Calculated properties

[WC] Cs2LiInI6 (space group P4/mmm) (remark: doubtful): electronic density of states near the Fermi level (within about 0.2 eV) = 0.217 states/eV per atom
[DFT (PBEsol)] Ga4AlAs5 (space group I-4), -0.8% biaxial strain in the (001) plane: relative change in the (001) interplanar spacing = 0.759 %
[DFT (PBEsol)] ordered In0.75Ga0.25As0.75Sb0.25 (space group Amm2, no. 38): Debye temperature from elastic constants = 233.7 K
[DFT (PBE)] ZrTe2, sheet, +1% uniaxial strain along a shortest lattice vector, other dimensions held: work function = 4.82 eV
[DFT (PBEsol)] NiPd3 (space group Pm-3m): mass density = 11.51 g cm⁻³, average nearest-neighbor distance ⟨dNN⟩ = 2.682 angstrom, unit-cell parameter a = 3.792 angstrom, average distance from the Pd site to its 12 nearest neighbors = 2.682 angstrom
[rVV10] MoSnS4 (space group P-6m2, no. 187) (remark: doubtful: the gap is so narrow that the bands may be crossed or inverted): computed direct band gap = 1.068 eV
[MACE-MPA-0 (machine-learned potential)] ordered Ge0.5Sn0.5V2C2 (space group P3m1, no. 156): c44 = 34.23 GPa, ν (Hill average) = 0.393, polycrystalline P-wave velocity = 5.625 km/s, vt (polycrystal) = 2.364 km/s, Debye temperature from elastic constants = 335.2 K
[DFT (PBE)] Ge3SSeTe (space group I4mm, no. 107): computed band gap Eg = 0.50 eV
[DFT (PBEsol)] ordered LiTa0.5Nb0.5O3 (space group R3, no. 146): computed direct band gap = 3.525 eV
[PET-OMat-S (machine-learned potential)] Ta4WCN4 (space group P3m1, no. 156) (remark: without LO-TO splitting): highest-frequency Γ mode without LO–TO splitting = 680 cm^-1
[PET-OMat-S (machine-learned potential)] BaGa2SnO6 (space group R32): lowest zone-center optical phonon frequency (negative if imaginary) = -231.6 cm^-1
[DFT (LDA)] SnPbO3 (space group Amm2, no. 38): mass density = 9.233 g cm⁻³, average nearest-neighbor distance ⟨dNN⟩ = 2.088 angstrom, unit-cell parameter a = 4.043 angstrom, lattice constant b = 5.745 angstrom, c = 5.790 angstrom, average Pb-site bond length (first coordination sphere) = 2.383 angstrom [observed: SnPbO3 (phase not stated): density 8.1 g/cm³]
[DFT (LDA)] ZrSnS2Se2 (space group Cm), +2.4% biaxial strain in the (100) plane, other dimensions held: energy relative to the unstrained structure = 11.07 meV per atom, mean in-plane stress (negative in compression) = 2.992 GPa
[MS2] CsCl-type ScCu: electronic density of states near the Fermi level (within about 0.2 eV) = 0.662 states/eV per atom
[DFT (PBE)] WO3 (space group Pm-3m), +1% uniaxial strain along [001]: lowest zone-center optical phonon frequency (negative if imaginary) = -350.4 cm^-1
[DFT (PBEsol)] Pt3Al4 (space group C2/m, no. 12): mass density = 9.660 g cm⁻³, average nearest-neighbor distance ⟨dNN⟩ = 2.470 angstrom, unit-cell parameter a = 11.30 angstrom, lattice constant b = 3.958 angstrom, c = 5.641 angstrom, lattice angle β of the conventional cell = 109.1 degrees
[MACE-MPA-0 (machine-learned potential)] NiAgPt2 (space group R-3m, no. 166): K0 = 187 GPa
[DFT (PBE)] HfZr2Nb2N5 (space group R3m, no. 160), under biaxial strain of +0.8% in the (0001) plane: electronic density of states near the Fermi level (within about 0.2 eV) = 0.367 states/eV per atom, energy relative to the unstrained structure = 1.950 meV per atom, mean in-plane stress (negative in compression) = 3.187 GPa
[PBE+D3(BJ)] Hg2BiBr (space group R-3m, no. 166): electronic density of states near the Fermi level (within about 0.2 eV) = 0.472 states/eV per atom, mean Fermi speed = 6.087 10⁵ m/s
[PBE+D2] GaN (space group P63/mmc, no. 194) (remark: doubtful: it includes the strain energy of another functional's geometry): energy relative to zinc blende = 595.2 meV per atom
[GW (G0W0 from PBE)] ZrNiSn half-Heusler, under biaxial strain of -2% in the (001) plane: computed band gap Eg = 0.98 eV [observed: unstrained ZrNiSn (half-Heusler, F-43m): band gap 0.66 eV (single crystal, ARPES)]
[DFT (PBEsol)] ordered ZnS0.4Se0.4Te0.2 (space group I4mm, no. 107): volume = 19.5 A^3/atom
[LAK] B2PN, sheet, +1.6% uniaxial strain along a shortest lattice vector, other dimensions held: computed direct band gap = 2.483 eV
[DFT (PBE)] La3Si2 (space group P4/mbm, no. 127): unit-cell parameter a = 7.929 angstrom, c = 4.441 angstrom, mass density = 5.625 g cm⁻³, average nearest-neighbor distance ⟨dNN⟩ = 2.908 angstrom, min. Si–1NN distance = 2.450 angstrom, maximum distance from Si to its first-shell neighbors = 2.450 angstrom [observed: a = 7.87, c = 4.5 Å, density 5.633 g/cm³ (X-ray)]